First-principles data

Mg4CuAu2 (space group R-3m, No. 166) was studied in DFT-r2SCAN, where its ρλ product along the least favorable axis equals 18.6 ×10⁻¹⁶ Ω m². Within DFT-r2SCAN, Hf2ZrBi (space group P4/mmm) is found to have an enthalpy of formation of -0.16 eV per atom.